DFT results

crystal, case, functional, remark, result
reaction AlH2(MeCp)* → AlH2* + (MeCp)* on Al-terminated D023-ZrAl3(110), -, harmonic transition-state theory on optB88-vdW//rev-vdW-DF2, the same calculation in rev-vdW-DF2 missed its lab check on barriers, "log10 of the forward rate coefficient in s⁻¹ at 200 °C 6.9; log10 of the forward rate coefficient in s⁻¹ at 300 °C 8.0; log10 of the forward rate coefficient in s⁻¹ at 400 °C 8.8; log10(k_rev/s⁻¹) at 300 °C, per site at unit coverages 10.6; log10 of the reactive sticking coefficient at 300 °C 0.0"
surface reaction Hf(NH2)I4_ads → HfI4_ads + NH2_ads at the Hf/N-terminated (100) surface of HfN, -, harmonic transition-state theory on optB88-vdW//rev-vdW-DF2, the same calculation in rev-vdW-DF2 missed its lab check on barriers, "log10 of the forward rate coefficient in s⁻¹ at 200 °C 2.0; log10 of the forward rate coefficient in s⁻¹ at 300 °C 3.9; log10 of the forward rate coefficient in s⁻¹ at 400 °C 5.2; log10(k_rev/s⁻¹) at 300 °C, per site at unit coverages 3.4"
reaction Ru(C2H5)Cp(CO)2* → RuCp(CO)2* + C2H5* on Ru(10-15) precovered with 4.1 C2H5 per nm², slab cell with a surface area of 1.69 nm², harmonic transition-state theory on optB88-vdW//rev-vdW-DF2, "the same calculation in rev-vdW-DF2 missed its lab check on clean surfaces' barriers; may be too fast, as any rise to the separated fragments isn't counted", log10 of the forward rate coefficient in s⁻¹ at 200 °C 7.3; log10 of the forward rate coefficient in s⁻¹ at 300 °C 8.4; log10 of the forward rate coefficient in s⁻¹ at 400 °C 9.2
SiH2I2* → SiHI2* + H* on Si-terminated tetragonal WSi2(112) with 14.5 preadsorbed Si atoms/nm², slab cell with a surface area of 1.24 nm², harmonic transition-state theory on r2SCAN+rVV10//rev-vdW-DF2, the same calculation in rev-vdW-DF2 missed its lab check on clean surfaces' barriers; the surface itself rearranges; the layer rearranges into a lower form than its reference; an adsorbed state may be short-lived; the search may have missed a lower arrangement of the layer, log10 of the forward rate coefficient in s⁻¹ at 200 °C 8.9; log10 of the forward rate coefficient in s⁻¹ at 300 °C 9.5; log10 of the forward rate coefficient in s⁻¹ at 400 °C 10.0
reaction SiH2I2* → SiH2I* + I* on Si-terminated tetragonal MoSi2(112) precovered with 3.6 (Cp) per nm², slab cell with a surface area of 1.65 nm², harmonic transition-state theory on RPBE//rev-vdW-DF2, "the layer rearranges into a higher form than its reference, and a lower one may exist; the search may have missed a lower arrangement of the layer; the reactant is unbound in this method, so this means little", log10 of the forward rate coefficient in s⁻¹ at 200 °C -8.7; log10 of the forward rate coefficient in s⁻¹ at 300 °C -5.1; log10 of the forward rate coefficient in s⁻¹ at 400 °C -2.5
the reaction CH3CHI* → CH2CHI* + H* on Cu(111), -, harmonic transition-state theory on rev-vdW-DF2, "this method missed its lab check on barriers; only an estimate, as no saddle converged; further bonds break past the saddle", "log10 of the forward rate coefficient in s⁻¹ at 200 °C -0.3; log10 of the forward rate coefficient in s⁻¹ at 300 °C 2.0; log10 of the forward rate coefficient in s⁻¹ at 400 °C 3.6; log10(k_rev/s⁻¹) at 300 °C, per site at unit coverages 5.9"
the reaction CH3NCH2* → CH3NCH* + H* on Al-terminated Ni2Al3(10-11), -, harmonic transition-state theory on RPBE//rev-vdW-DF2, -, "log10 of the forward rate coefficient in s⁻¹ at 200 °C 8.1; log10 of the forward rate coefficient in s⁻¹ at 300 °C 9.1; log10 of the forward rate coefficient in s⁻¹ at 400 °C 9.8; log10(k_rev/s⁻¹) at 300 °C, per site at unit coverages 8.5; log10 of the reactive sticking coefficient at 300 °C 0.0"
reaction Al(dmap)(CH3)2* → Al(dmap)(CH3)* + CH3* on Al/Cu-terminated η2-CuAl(001) (axes b < c < a), dmap: 1-dimethylamino-2-propoxide, harmonic transition-state theory on RPBE//rev-vdW-DF2, -, "log10 of the forward rate coefficient in s⁻¹ at 200 °C 9.6; log10 of the forward rate coefficient in s⁻¹ at 300 °C 10.2; log10 of the forward rate coefficient in s⁻¹ at 400 °C 10.7; log10(k_rev/s⁻¹) at 300 °C, per site at unit coverages 4.0; log10 of the reactive sticking coefficient at 300 °C -8.0"
"*NH3 → *NH2 + *H on CH2CHCH2*-precovered Ir(111), 2.9 CH2CHCH2* nm⁻²", slab cell with a surface area of 1.03 nm², harmonic transition-state theory on RPBE//rev-vdW-DF2, "the reactant is unbound in this method, so this means little", log10 of the forward rate coefficient in s⁻¹ at 200 °C 3.2; log10 of the forward rate coefficient in s⁻¹ at 300 °C 4.8; log10 of the forward rate coefficient in s⁻¹ at 400 °C 5.9
dissociation of adsorbed Al(CH3)2Cl into adsorbed Al(CH3)Cl and CH3 on mixed Al/Sc-terminated Al3Sc(111) precovered with 16.4 aluminum atoms per nm², slab cell with a surface area of 1.16 nm², harmonic transition-state theory on optB88-vdW//rev-vdW-DF2, "the same calculation in rev-vdW-DF2 missed its lab check on clean surfaces' barriers; the surface itself rearranges; an adsorbed state may be short-lived; the saddle has no imaginary mode on a rigid slab; may be too fast, as any rise to the separated fragments isn't counted", log10 of the forward rate coefficient in s⁻¹ at 200 °C 9.4; log10 of the forward rate coefficient in s⁻¹ at 300 °C 9.8; log10 of the forward rate coefficient in s⁻¹ at 400 °C 10.1
reaction Rh(acac)3* → Rh(acac)2* + acac* on Rh(211) precovered with 0.6 CH3 per nm², "1.78 nm² cell, acac: acetylacetonate", harmonic transition-state theory on optB88-vdW//rev-vdW-DF2, "the same calculation in rev-vdW-DF2 missed its lab check on clean surfaces' barriers; DFT didn't follow the whole path; may be too fast, as any rise to the separated fragments isn't counted", log10 of the forward rate coefficient in s⁻¹ at 200 °C 3.8; log10 of the forward rate coefficient in s⁻¹ at 300 °C 5.4; log10 of the forward rate coefficient in s⁻¹ at 400 °C 6.5
the reaction Pt(MeCp)(CH3)* → Pt(CH3)* + (MeCp)* on Pt(111), -, harmonic transition-state theory on optB88-vdW//rev-vdW-DF2, "the same calculation in rev-vdW-DF2 missed its lab check on barriers; an adsorbate's ring lies on the surface, and has nearly left its metal", log10 of the forward rate coefficient in s⁻¹ at 200 °C 8.1; log10 of the forward rate coefficient in s⁻¹ at 300 °C 9.0; log10 of the forward rate coefficient in s⁻¹ at 400 °C 9.7
"*CH3CH2I → *CH2CH2I + *H on C6H6*-precovered Mo(110), 1.7 C6H6* nm⁻²", slab cell with a surface area of 1.75 nm², harmonic transition-state theory on RPBE//rev-vdW-DF2, "the saddle is mainly another motion than the bond's breaking; may be too fast, as any rise to the separated fragments isn't counted; a reactant or product has no intact minimum; further bonds break past the saddle", log10 of the forward rate coefficient in s⁻¹ at 200 °C 11.6; log10 of the forward rate coefficient in s⁻¹ at 300 °C 11.8; log10 of the forward rate coefficient in s⁻¹ at 400 °C 11.9
conversion of Ni(CH3C(O)CHC(CH2)O) to Ni plus CH3C(O)CHC(CH2)O (all adsorbed) on a NiAl(100) slab terminated by Al atoms, -, harmonic transition-state theory on RPBE//rev-vdW-DF2, -, "log10 of the forward rate coefficient in s⁻¹ at 200 °C 3.5; log10 of the forward rate coefficient in s⁻¹ at 300 °C 5.1; log10 of the forward rate coefficient in s⁻¹ at 400 °C 6.2; log10(k_rev/s⁻¹) at 300 °C, per site at unit coverages 0.9"
the reaction SiFN(CH3)2* → N(CH3)2* + SiF* on Co/Si-terminated CoSi2(110), -, harmonic transition-state theory on RPBE//rev-vdW-DF2, the surface itself rearranges, log10 of the forward rate coefficient in s⁻¹ at 200 °C 12.6; log10 of the forward rate coefficient in s⁻¹ at 300 °C 12.8; log10 of the forward rate coefficient in s⁻¹ at 400 °C 13.0
surface reaction SiCl4_ad → SiCl3_ad + Cl_ad on Si-terminated NbSi2(10-12) in the presence of 6.5 coadsorbed Br per nm², slab cell with a surface area of 1.53 nm², harmonic transition-state theory on RPBE//rev-vdW-DF2, "the surface itself rearranges; the layer rearranges into a higher form than its reference, and a lower one may exist; DFT didn't follow the whole path; may be too fast, as any rise to the separated fragments isn't counted; the reactant is unbound in this method, so this means little", log10 of the forward rate coefficient in s⁻¹ at 200 °C -28.1; log10 of the forward rate coefficient in s⁻¹ at 300 °C -21.1; log10 of the forward rate coefficient in s⁻¹ at 400 °C -16.2
the reaction Pt(CH3)3(Cp)* → Pt(cyclo[CCHCHCHCH])(CH3)3* + H* on Si-terminated PtSi(011) (axes b < a < c) precovered with 5.7 I per nm², 1.58 nm² cell, harmonic transition-state theory on RPBE//rev-vdW-DF2, "the surface itself rearranges; the layer rearranges into a higher form than its reference, and a lower one may exist; may be too fast, as any rise to the separated fragments isn't counted; the reactant is unbound in this method, so this means little", log10 of the forward rate coefficient in s⁻¹ at 200 °C -23.4; log10 of the forward rate coefficient in s⁻¹ at 300 °C -17.3; log10 of the forward rate coefficient in s⁻¹ at 400 °C -13.0
the reaction CCCHC(CF)O* → CCCHC(C)O* + F* on Al/Cu-terminated θ-CuAl2(101), -, harmonic transition-state theory on rev-vdW-DF2, this method missed its lab check on barriers; the surface itself rearranges, "log10 of the forward rate coefficient in s⁻¹ at 200 °C 5.5; log10 of the forward rate coefficient in s⁻¹ at 300 °C 6.7; log10 of the forward rate coefficient in s⁻¹ at 400 °C 7.6; log10(k_rev/s⁻¹) at 300 °C, per site at unit coverages -11.4"
the reaction CH3NC(CH3)NCH* → CH3NC(CH3)NC* + H* on Co(0001), -, harmonic transition-state theory on optB88-vdW//rev-vdW-DF2, the same calculation in rev-vdW-DF2 missed its lab check on barriers, "log10 of the forward rate coefficient in s⁻¹ at 200 °C 1.9; log10 of the forward rate coefficient in s⁻¹ at 300 °C 3.7; log10 of the forward rate coefficient in s⁻¹ at 400 °C 4.9; log10(k_rev/s⁻¹) at 300 °C, per site at unit coverages 1.0"
the reaction Ru(CH3C(CH)C(CH2)CH3)* → Ru* + CH3C(CH)C(CH2)CH3* on Al/Ru-terminated RuAl(110), -, harmonic transition-state theory on r2SCAN+rVV10//rev-vdW-DF2, the same calculation in rev-vdW-DF2 missed its lab check on barriers; the slab's lower magnetic state isn't used, "log10 of the forward rate coefficient in s⁻¹ at 200 °C 5.7; log10 of the forward rate coefficient in s⁻¹ at 300 °C 7.0; log10 of the forward rate coefficient in s⁻¹ at 400 °C 7.9; log10(k_rev/s⁻¹) at 300 °C, per site at unit coverages 8.3"
surface reaction CHCHCCHC* → CHCCHC* + CH* on the Si termination of HfSi(210) indexed with b < c < a, -, harmonic transition-state theory on rev-vdW-DF2, this method missed its lab check on barriers, "log10 of the forward rate coefficient in s⁻¹ at 200 °C -2.9; log10 of the forward rate coefficient in s⁻¹ at 300 °C 0.0; log10 of the forward rate coefficient in s⁻¹ at 400 °C 2.0; log10(k_rev/s⁻¹) at 300 °C, per site at unit coverages 5.1"
β-Mo2N(001) surface reaction Mo(OH)Cl4(ad) + H(ad) → MoCl4(ad) + H2O(ad) (Mo/N termination), -, harmonic transition-state theory on optB88-vdW//rev-vdW-DF2, "the same calculation in rev-vdW-DF2 missed its lab check on barriers; only an estimate, as no saddle converged", "log10 k_fwd (s⁻¹ per site, unit coverages) at 200 °C -4.5; log10 k_fwd (s⁻¹ per site, unit coverages) at 300 °C -1.2; log10 k_fwd (s⁻¹ per site, unit coverages) at 400 °C 1.1; log10(k_rev/s⁻¹) at 300 °C, per site at unit coverages 0.7"
reaction Ti(NH2)Cp2* + H* → Ti(NH2)(Cp)* + CpH* on N/Ti-terminated TiN(100), -, harmonic transition-state theory on RPBE//rev-vdW-DF2, "the saddle is only one stage's, and another may be higher; the barrier may be far too high, as the path may not begin at the reactant's lowest pose; DFT didn't follow the whole path", "log10 k_fwd (s⁻¹ per site, unit coverages) at 200 °C 0.4; log10 k_fwd (s⁻¹ per site, unit coverages) at 300 °C 2.5; log10 k_fwd (s⁻¹ per site, unit coverages) at 400 °C 4.0; log10(k_rev/s⁻¹) at 300 °C, per site at unit coverages 1.5"
reaction TiI4* → TiI3* + I* on Al-terminated γ-TiAl(110) precovered with 17.5 Al per nm², slab cell with a surface area of 1.37 nm², harmonic transition-state theory on rev-vdW-DF2, "this method missed its lab check on clean surfaces' barriers; an adsorbed state may be short-lived; it may split as it lands; may be too fast, as any rise to the separated fragments isn't counted; DFT didn't follow the whole path", log10 of the forward rate coefficient in s⁻¹ at 200 °C 11.9; log10 of the forward rate coefficient in s⁻¹ at 300 °C 12.0; log10 of the forward rate coefficient in s⁻¹ at 400 °C 12.0